Computed values

- ZrO2 (zirconium dioxide), F(i) migration, tetragonal, q = -1: RPA+ on HSE06's orbitals (remark: With this defect the whole of the smaller supercell can distort from the tetragonal structure, and fall in r2SCAN by 0.4 eV; this method missed its lab check) migration barrier (in all three dimensions) 1.34 eV
- rhombohedral PbSnTe2(01-18) surface [R3m], Sn-terminated, with Te beneath, from the bulk band edges: r²SCAN+rVV10 electron affinity 4.0 eV
- La16Ni8O33 [I-4]: r²SCAN+U net magnetic moment 0.2 μB per atom
- tetragonal Mg2TeSe(110) surface [I-42d], Mg-terminated, with TeSe beneath: r²SCAN+rVV10 outer atoms move out from slab middle (Mg) -0.50 Å
- Ni0.75Zn0.25WO4 [P2/c], random-alloy phase: r²SCAN+U volume 11 Å³ per atom
- hexagonal La3AgSiS7(11-20) surface [P63], La-terminated, with S, La and 2 S beneath: r²SCAN calculated gap at face 1.23 eV
- rhombohedral ZnPdF6 [R-3], zinc-site indium (InZn): r²SCAN with HSE06 band edges (remark: further charges may be stable) emission width at 300 K (hole capture at charge 0) 0.57 eV
- hexagonal BaHfSi3O9 [P-6c2], oxygen-site fluorine (FO), 12l site at (0.09, 0.41, 0.12): HSE transition level above valence band (+1/-1) 5.24 eV, transition level below conduction band (+1/-1) 1.23 eV
- β-barium pentafluoroaluminate, fluorine self-interstitial (F(i)), at the allowed chemical potentials that minimize its formation energy: r²SCAN with HSE06 band edges formation energy with Fermi level at valence band top (charge +1) 0.82 eV, formation energy with Fermi level at valence band top (charge 0) 1.90 eV, formation energy with Fermi level at valence band top (charge -1) 4.70 eV
- triclinic Hf3TiO8 [P-1], excess electron self-trapped as a small polaron: r²SCAN trapping energy 0.73 eV, level below conduction band 1.51 eV, distortion energy 0.78 eV, hopping barrier 0.26 eV
- inverse spinel nickel gallate(011) surface [Imma], terminated by a half-occupied layer of Ni2Ga, with O beneath, from the bulk band edges: HSE ionization potential 5.8 eV
- orthorhombic Ga8Ge(011) surface [Fmmm], Ga2Ge-terminated, with 3 Ga beneath: r²SCAN work function 4.3 eV